{"formula": "amorphous In-Ga-Zn-O (In:Ga:Zn = 1:1:2)", "case": "O atom (neighbours In at 2.12 Å (which has 6 O), Zn at 2.14 Å (5 O), In at 2.16 Å (5 O), Zn at 2.17 Å (5 O)), defect-free, quenched sample 2, 1 eV broadening, energy scale calibrated to ZnO's measured peak", "xc": "r2SCAN with a full core hole", "remark": "such values missed their lab check; a learned potential made the glass", "O K-edge absorption threshold (taken at a cross-section of 0.25 Mb) [eV]": 531.33, "centroid energy of the O K-edge absorption spectrum between 528 and 548 eV [eV]": 538.12, "O K-edge XANES peak energy (peak 1 of 3) [eV]": 535.6, "hν at the 2nd of 3 O K-edge absorption maxima [eV]": 538.4, "oxygen K-edge NEXAFS peak position (3rd peak out of 3) [eV]": 545.4}